First-principles data

clean (10-10) facet of Ru, reaction [C6H5N]H* + Ru(EtCp)2 → [C6H5N]Ru(EtCp)* + EtCpH (Ru(EtCp)2 = bis(ethylcyclopentadienyl)ruthenium) at a full inhibitor layer of aniline (bound by aniline → C6H6N* + ½ H2; 3.3 per nm²), slab cell with a surface area of 0.92 nm²; optB88-vdW//r2SCAN+rVV10 (remark: not checked against measurements; a spectator ligand has slipped on or left its metal; an unconfirmed saddle; crowded by its periodic images; its electronic state is in doubt; r2SCAN+rVV10's magnetism here may be an artefact); activation energy from the adsorbed state 3.33 eV
clean (110) facet of W, reaction [C4H9S]* + MoO2Br2 → Br* + [C4H9S]MoO2Br* at a full inhibitor layer of butanethiol (bound by BuSH → C4H9S* + ½ H2; 6.1 per nm²), less one molecule per cell,, slab cell with a surface area of 1.48 nm²; r2SCAN+rVV10 (remark: not checked against measurements; the reference layer relaxed to a lower form); reaction energy from the separated reactants to the adsorbed products -3.88 eV; overall energy change of reaction from isolated reactants to isolated products 0.67 eV
clean (111) face of CoSi2 exposing a Si-Co-Si triple layer, MoF6 adsorbed, slab cell with a surface area of 1.10 nm²; RPBE//r2SCAN+rVV10 (remark: not checked against measurements; includes a rearrangement of the surface; the adsorbed molecule has a nearly broken bond); molecular adsorption energy (negative if bound) -0.63 eV
amorphous MoO3 with 4.1 OH/nm² (model of the native oxide on Mo), MoO2Cl2 adsorbed on a full inhibitor layer of bis(dimethylamino)dimethylsilane (bound by SiMe2(NMe2)2 + H* → SiC4H12N* + C2H7N; 2.0 per nm²), less one molecule per cell,, slab cell with a surface area of 1.46 nm²; rev-vdW-DF2//r2SCAN+rVV10 (remark: not checked against measurements; one patch of a glass that a learned potential made); molecular adsorption energy (negative if bound) -0.57 eV
hydroxylated rutile SnO2(110), with 4.7 terminal OH and 4.7 bridging OH per nm², reaction O-H* + HfCp(NMe2)3 → O-Hf(C5H5)(NMe2)2* + HNMe2 (HfCp(NMe2)3 = (cyclopentadienyl)tris(dimethylamido)hafnium), supercell area 1.29 nm², p_gas = 10 Pa; transition-state theory on HSE06-D3(BJ)//r2SCAN+rVV10 (remark: r2SCAN+rVV10 missed its lab check on sticking probabilities; an upper limit; no saddle was found; sensitive to the slab's thickness); base-10 logarithm of the reactive sticking coefficient, 250 °C 0.0
amorphous WO3 with an OH density of 4.1 nm⁻², as a model of native W oxide, reaction C6H11* + H2O → C6H12O + H* at a full inhibitor layer of 3-hexyne (bound by hexyne + H* → C6H11*; 2.7 per nm²), supercell area 1.46 nm², p_gas = 10 Pa; transition-state theory on rev-vdW-DF2//r2SCAN+rVV10 (remark: r2SCAN+rVV10 missed its lab check on layers' densities and losses; an approximate top, which may be no true saddle; one patch of a glass that a learned potential made; with estimated vibrations); log10 k_fwd (k_fwd in s⁻¹, adsorbed reactant) at 250 °C -7.7
amorphous Al2O3 film surface with an areal OH density of 7.2/nm², reaction C10H23OSi* + H2 → C10H24OSi + H* at a full inhibitor layer of (dimethylamino)dimethyl(octyl)silane (bound by SiMe2(nOct)(NMe2) + H* → SiC10H23* + C2H7N; 2.7 per nm²), supercell area 1.11 nm², p_gas = 10 Pa; transition-state theory on r2SCAN+rVV10 (remark: this method missed its lab check on layers' densities and losses; one patch of a glass that a learned potential made; the slab has a lower form); Arrhenius activation energy for desorption of the gaseous product at 250 °C 0.92 eV; lg(A/s⁻¹), desorption of the gaseous product, T = 250 °C 20.9; log10 k in s⁻¹ for the product desorption step at 250 °C 12.0
bare TiN(100), reaction C4H10O3P* + H2O → BuPO3H2 + OH* at a full inhibitor layer of butylphosphonic acid (bound by BuPO3H2 → PC4H10O3* + ½ H2; 5.6 per nm²), 1.78 nm² cell; optB88-vdW//r2SCAN+rVV10 (remark: r2SCAN+rVV10 missed its lab check on layers' densities and losses; a higher saddle may lie on the way); transition-state energy referenced to the reactants at infinite separation 1.61 eV
amorphous SiO2 film surface with an areal OH density of 4.1/nm², MoO2Cl2 adsorbed on a full inhibitor layer of phenol (bound by phenol + OH* → C6H5O* + H2O; 4.1 per nm²), less one molecule per cell,, slab cell with a surface area of 1.45 nm²; ωB97M-V//r2SCAN+rVV10 (remark: not checked against measurements; one patch of a glass that a learned potential made; the slab has a lower form); molecular adsorption energy (negative if bound) -0.60 eV
bare Cu(111), trichloro(cyclopentadienyl)hafnium adsorbed on a full inhibitor layer of acetic acid (bound by AcOH → C2H3O2* + ½ H2; 6.7 per nm²), less one molecule per cell,, 1.48 nm² cell, gas at 10 Pa; transition-state theory on r2SCAN+rVV10 (remark: not checked against measurements; the adsorbed precursor has a lower state, perhaps behind a barrier; with estimated vibrations); log10 of the equilibrium fractional coverage of the molecular (non-dissociated) precursor state at 250 °C, ignoring its reactions -10.0
amorphous HfO2 film surface with an areal OH density of 6.7/nm², reaction [C8H17O3P]H* + Hf(NMe2)4 → [C8H17O3P]Hf(NMe2)3* + HNMe2 (Hf(NMe2)4 = tetrakis(dimethylamido)hafnium) at a full inhibitor layer of octylphosphonic acid (bound by OctPO3H2 + OH* → PC8H17O3* + H* + H2O; 5.0 per nm²), slab cell with a surface area of 1.19 nm²; optB88-vdW//r2SCAN+rVV10 (remark: not checked against measurements; from a constrained structure, not a true saddle; one patch of a glass that a learned potential made; the reference layer relaxed to a lower form); transition-state energy referenced to the reactants at infinite separation 6.51 eV; activation energy from the adsorbed state 7.34 eV
distorted cubic TaN(100), bare, tetrakis(dimethylamido)hafnium adsorbed on a full inhibitor layer of bis(dimethylamino)dimethylsilane (bound by SiMe2(NMe2)2 → SiC4H12N* + C2H6N*; 1.3 per nm²), slab cell with a surface area of 1.54 nm²; transition-state theory on optB88-vdW//r2SCAN+rVV10 (remark: not checked against measurements; its electronic state is in doubt; the ideal slab's distortion is peculiar to this cell; with estimated vibrations); Arrhenius activation energy of molecular desorption at 250 °C 0.93 eV; decadic logarithm of the molecular desorption rate constant in s⁻¹ at 150 °C 8.0; decadic logarithm of the molecular desorption rate constant in s⁻¹ at 250 °C 10.2; decadic logarithm of the molecular desorption rate constant in s⁻¹ at 350 °C 11.6
clean (110) facet of Mo, reaction Ru(cymene)(chd) → Ru(cymene)* + chd* (Ru(cymene)(chd) = (1,3-cyclohexadiene)(p-cymene)ruthenium), slab cell with a surface area of 1.12 nm²; r2SCAN+rVV10 (remark: this method missed its lab check on barriers; a higher saddle may lie on the way; crowded by its periodic images; the adsorbed molecule has a nearly broken bond); activation energy from the adsorbed state 2.08 eV
AlN(0001) with θ(NH2) = 0.75 and θ(NH3) = 0.25 on top-layer Al, holding the chemisorbed fragment from N-H* + MoO2Br2 → N-MoO2Br* + HBr, reaction MoO2Br* + H2 → MoHO2* + HBr, slab cell with a surface area of 1.00 nm²; ωB97M-V//r2SCAN+rVV10 (remark: not checked against measurements; the polar slab has an unscreened field; the precursor's own reaction is doubtful); overall energy change of reaction from isolated reactants to isolated products 1.32 eV
amorphous Ta2O5 film surface with an areal OH density of 4.7/nm², reaction Mo(MeCp)(CO)2(NO) → Mo(CO)2(NO)* + MeCp* (Mo(MeCp)(CO)2(NO) = dicarbonyl(methylcyclopentadienyl)(nitrosyl)molybdenum), supercell area 1.27 nm², p_gas = 10 Pa; transition-state theory on r2SCAN+rVV10 (remark: this method missed its lab check on sticking probabilities; one patch of a glass that a learned potential made; the saddle may be that of another motion; the slab has a lower form; with estimated vibrations); log₁₀ of the Arrhenius prefactor for the surface reaction starting from the adsorbed state, in s⁻¹, at 250 °C 13.2; log10 k_fwd (k_fwd in s⁻¹, adsorbed reactant) at 250 °C -3.8
hydroxylated hexagonal La2O3(0001) (10.0 OH/nm²), reaction Ru(tmm)(CO)3 → RuC7H6O3* (in which the surface's O-H bond parts; Ru(tmm)(CO)3 = tricarbonyl(trimethylenemethane)ruthenium), supercell area 1.20 nm², p_gas = 10 Pa; transition-state theory on r2SCAN+rVV10 (remark: this method missed its lab check on sticking probabilities; the slab has a lower form; the surface has many forms, and lower ones may exist); log10 kr (reverse reaction, kr in s⁻¹) at 250 °C 3.2
(0001) surface of wurtzite CoO bearing 5.7 bridging OH groups per square nanometre, representing cobalt native oxide, reaction Ru(tmm)(CO)3 → Ru(tmm)(CO)2* + CO (Ru(tmm)(CO)3 = tricarbonyl(trimethylenemethane)ruthenium) at a full inhibitor layer of butanethiol (bound by BuSH + OH* → C4H9S* + H2O; 5.7 per nm²), supercell area 1.40 nm², p_gas = 10 Pa; transition-state theory on rev-vdW-DF2//r2SCAN+rVV10 (remark: not checked against measurements; a structure isn't fully relaxed; from a constrained structure, not a true saddle; the final products' energy is unknown; this method nearly closes the oxide's gap; with estimated vibrations); log10(r_net / s⁻¹) per site at 150 °C, competing reactions neglected -87.0; log10(r_net / s⁻¹) per site at 250 °C, competing reactions neglected -70.5; log10(r_net / s⁻¹) per site at 350 °C, competing reactions neglected -59.2